## trigonal intermetallic ScPd2In2 in No. 164
PET-OMAD-S (machine-learned potential) results
B0: 103 GPa

## monoclinic MgCdZn2Se2S2 in No. 5
MACE-MPA-0+D3(BJ) (machine-learned potential) results
ΔHf: -0.9 eV/atom